cubic Y2O3, complex formed by Al at the Y position and an O vacancy, charge -1, spin 1/2, on the Y site with 6 O at a mean 2.28 Å, about C1 symmetry, nucleus: O with 4 Y at 2.24 to 2.34 Å, 6.18 Å from the atom with the most spin / hybrid DFT (HSE06) / ¹⁷O principal hyperfine coupling constant (smallest in magnitude): -7.38 MHz / intermediate-magnitude principal value of the ¹⁷O hyperfine tensor: -7.46 MHz / ¹⁷O A-tensor eigenvalue of largest magnitude: -10.9 MHz / A_iso^core(¹⁷O): 0.77 MHz
the aqueous oxidation of the Si-Si bond of Si(OH)3-SiH2PH2 (a cluster model of phosphorus-doped silicon) by HO2⁻, 3 further explicit waters, etchant at 1 mol/L, multistep oxidation / ωB97M-V/SMD//B3LYP-D4 (remark: this method missed its lab check) / gas-phase electronic component of the free-energy barrier at 25 °C: 23.6 kJ/mol / continuum solvation correction ΔΔG_solv to the free-energy barrier at 25 °C: 21.9 kJ/mol / ΔZPE term of the free-energy barrier ΔG‡ at 25 °C: -4.0 kJ/mol / thermal enthalpy component of the free energy barrier at 25 °C: -1.2 kJ/mol / contribution of the entropy of activation to ΔG‡ at 25 °C (−TΔS‡): 3.3 kJ/mol
a single Pt adatom on monolayer MoS2 under 3% of biaxial tension / rev-vdW-DF2 (remark: the same calculation in r2SCAN+rVV10 missed its lab check on barriers) / adatom migration barrier for hopping in the most favorable direction: 0.650 eV
amorphous SiO2 with 1.4 free OH per nm², reaction Si* + Htfac(g) → Si(tfac)* + H* (on O) (tfac = trifluoroacetylacetonate) at a top Si atom (originally bonded to 4 O), 1.45 nm² cell / ωB97M-V//r2SCAN+rVV10 (remark: not checked against measurements; one patch of a glass that a learned potential made; the site is in a strained three-membered ring; the surface is metastable, as it has a lower form) / ΔE of ligand uptake: -1.70 eV
alpha-Al2O3 (space group #167), Se at the O position, charge state +1, total spin 1/2, approximate point group C2 / r2SCAN on HSE06 geometries (remark: this charge is never the stable one) / total aluminum spin population: 0.05 electrons / total oxygen spin population: 0.38 electrons / total selenium spin population: 0.58 electrons
a-InGaZnO (In:Ga:Zn = 3:2:1), In atom (with a share of the trapped electrons; neighbours O at 2.12, 2.24, 2.25, 2.34 and 2.36 Å; nearest metal In at 2.87 Å; 3.97 Å from the defect) at interstitial H (charge -1; as a hydroxyl; nearest metals Ga at 2.3 Å, Zn at 2.6 Å, In at 2.7 Å, Ga at 2.7 Å and Ga at 3.0 Å) / DFT (r2SCAN) (remark: a learned potential made the glass; it may ionize in a larger cell; metals trap two of the electrons, and in HSE06 such forms are almost never as stable as charge +1) / increase in s-electron count within the atomic sphere relative to the same atom without the defect: 0.11
C (space group Fd-3m), N migration by the vacancy mechanism, path: the lowest for long-range travel, on C's site, paired with a vacancy of C, charge -1 / DFT (r2SCAN) (remark: a change of spin could lower the barrier; a rival form or path lies close; this method missed its lab check) / migration energy Em at ΔV/V0 = -1.5% (hydrostatic): 6.679 eV / migration energy Em at ΔV/V0 = +1.5% (hydrostatic): 6.637 eV / diffusion barrier with -2% equibiaxial strain applied in the (001) plane (most favourable orientation): 6.537 eV / diffusion barrier with +2% equibiaxial strain applied in the (001) plane (most favourable orientation): 6.280 eV / Em under [110] uniaxial stress at -1% strain (most favourable orientation): 6.538 eV / Em under [110] uniaxial stress at +1% strain (most favourable orientation): 6.349 eV
gas-phase dissociative ionization e⁻ + Se(NMe2)(OH) → Se(OH) + NMe2⁺ (rearranged) + 2 e⁻ / r2SCAN-D4//ωB97X-D3(BJ) (remark: not checked against measurements) / thermochemical threshold Eth(0 K): 8.06 eV
Ge(111) surface with each topmost Ge atom bonded to one H atom, etch step (*Ge)SiHCl2 + HF(g) → *GeH + SiHCl2F(g) (HF breaking the last Si-Ge back bond), periodic slab with a lateral area of 1.25 nm² / r2SCAN+rVV10 (remark: this method missed its lab check on barriers) / reaction barrier measured from the adsorbed initial state: 1.47 eV / ΔE‡ measured from the separated reactants: 1.24 eV / reverse activation energy relative to the adsorbed products: 2.44 eV
Mo (space group #229), Re substituting for Mo at a ⟨100⟩ edge dislocation, dislocation with b = ⟨100⟩ lying along ⟨011⟩ in the (011) slip plane, defect–image distance 8.9 Å along the line / r2SCAN on PBEsol geometries (remark: this method missed its lab check in other metals) / defect–dislocation binding energy, positive for attraction: 0.50 eV
fluorine-on-oxygen substitutional defect in InGaZnO4 (amorphous), charge +1, F as fluoride, bonded to In (2.19 Å), In (2.19 Å), Zn (2.35 Å) / DFT (r2SCAN) (remark: a learned potential made the glass) / highest harmonic vibrational frequency of the defect atoms (host fixed): 329 cm^-1 / q_Bader of that F: -0.78 e
HfZrO4 (space group #7), complex formed by Mg at the Hf position and W at the Hf position, ordered phase of the alloy, minimum-energy defect configuration at each q / hybrid DFT (HSE06) (remark: not checked against measurements) / relaxation volume (charge state -2, electron reservoir at the VBM): -0.5 Å3 / ΔV_rel (q = -2, EF = EC): -4.0 Å3
interstitial H in amorphous In-Sc oxide (In:Sc = 5:1), mean over sites / DD-PBE0 + transition-state theory with r2SCAN prefactors (remark: a learned potential made the glass; not checked against measurements; in r2SCAN it would probably ionise first at some sites) / log10(rate/s⁻¹) at T = 100 °C, metal-bound H hopping to another metal by the lowest-barrier path, charge -1: 2.5 / log10(rate/s⁻¹) at T = 250 °C, metal-bound H hopping to another metal by the lowest-barrier path, charge -1: 5.5 / log10(rate/s⁻¹) at T = 400 °C, metal-bound H hopping to another metal by the lowest-barrier path, charge -1: 7.2
Si etch reaction in which HF2⁻(aq) accompanied by NH4⁺(aq) cleaves the Si-Si bond of the model cluster SiH2F-SiH3, explicit solvation by 3 extra waters, 1 molar etchant in preassociated form, associative channel / ωB97M-V/SMD//B3LYP-D4 (remark: this method missed its lab check) / effective activation Gibbs energy at 25 °C (maximum rise above the lowest preceding minimum, reactants included): 72.7 kJ/mol / log10 k (Eyring, per bond, k in s⁻¹, 25 °C, 1 M preassociated etchant): 0.1
Ru (space group #194), interstitial O paired with Mn substituting for Ru, pair at 1.80 Å in a cell of 96 lattice sites, no bridging host atoms, 3 Ru in the first shell of O / PBEsol on rescaled r2SCAN geometries (remark: not checked against measurements; the functionals find different magnetic states) / binding energy of the complex (positive if association is favoured): 0.813 eV
the reaction Ir(CH2CHCHCH2)(Cp)* → Ir(cyclo[CCHCHCHCH])(CH2CHCHCH2)* + H* on Ir(211) precovered with 7.7 O per nm², 1.82 nm² cell / harmonic transition-state theory on RPBE//rev-vdW-DF2 (remark: may be too fast, as any rise to the separated fragments isn't counted) / log10(reaction probability per collision from the gas) at 300 °C, site blocking by the layer ignored: -23.2
gaseous Si(OH)(OEt), name: ethoxo(hydroxo)silicon / G0W0@ωB97X-D3(BJ)//ωB97X-D3(BJ) / binding energy of occupied level 1, counted from the highest, with levels of like energy grouped: 9.4 eV / binding energy of occupied level 2, counted from the highest, with levels of like energy grouped: 11.2 eV / binding energy of occupied level 3, counted from the highest, with levels of like energy grouped: 11.6 eV / binding energy of occupied level 4, counted from the highest, with levels of like energy grouped: 12.9 eV / binding energy of occupied level 5, counted from the highest, with levels of like energy grouped: 13.6 eV / binding energy of occupied level 6, counted from the highest, with levels of like energy grouped: 13.9 eV
adsorbate-free GaP(110), reaction Be (adatom) + Ga (top layer) → Be (top layer) + Ga (adatom) (incorporation of an adatom), periodic cell with a 1.25 nm² cross section / r2SCAN+rVV10 / mean length of the Be atom's bonds to the host (as an adatom): 2.33 Å / mean length of the Be atom's bonds to the host (in the top layer): 2.11 Å
IrO2 (space group #136), vacancy-assisted Fe migration, substituting for Ir, as a complex with a vacant Ir site / optB86b-vdW on r2SCAN geometries (remark: not checked against measurements) / vacancy–solute binding energy, positive for attraction: -0.02 eV
[WO4]2- + C6H6O3 = [WO3(C6H5O3)(OH)]2- (aqueous), ligand, in any protonation state: maltolate / LC-ωPBE-D3(BJ)/SMD//B3LYP-D4 with no outer waters (remark: not checked against measurements, and ωB97M-V/SMD's mean absolute error on binding constants is 9.3 log units) / log K at 25 °C: -3.1
a-InGaZnO (In:Ga:Zn = 3:1:2), O atom (bonded to 1 In, 1 Ga and 2 Zn; 3.76 Å from the defect) at interstitial H (charge +1; as a hydroxyl; nearest metals Zn at 2.4 Å, In at 2.5 Å, Zn at 2.7 Å, In at 2.8 Å and Ga at 2.8 Å) / LAK on r2SCAN geometries (remark: such values missed their lab check; a learned potential made the glass) / ¹⁷O C_Q: -1.54 MHz
4H-SiC, complex formed by B at the C position and Mg at the Si position, on the hexagonal site of Si and the quasi-cubic site of C, magnetic moment 2 μB at charge +1 and 1 μB at charge 0, metastable configuration at charge +1 / HISS (remark: one charge is never the lowest (negative U); such values missed their lab check) / vertical emission energy for recombination of a conduction band electron with the defect in charge state +1: 2.80 eV / vertical optical ionization energy, electron to the conduction band, initial charge state 0: 3.61 eV / vertical PL energy, valence band hole captured by the defect at q = 0: 0.08 eV / vertical optical ionization energy, hole to the valence band, initial charge state +1: 0.88 eV
conversion of HOCl and SiH(SiH3)2(OSiH3) to HCl and Si(OH)(SiH3)2(OSiH3) in an aqueous medium, 1 molar in pure water, molecules treated as undissociated, explicit solvent omitted / LC-ωPBE-D3(BJ)/SMD//B3LYP-D4 (remark: checked against only a few measurements) / free energy of reaction ΔGr (T = 25 °C): -350.2 kJ/mol
otherwise hydrogen-terminated Si(110) surface, band of the Si-H stretch of SiH3 bonded to Si (one mode per cell) at the reacting site after the step Si2H6(g) → SiH3* + SiH3* (at two bonded surface atoms (bare Si and bare Ge)), lateral cell size 1.3 nm² / DFT (PBEsol) (remark: the product may have lower forms) / average length of the stretching bonds: 1.496 angstrom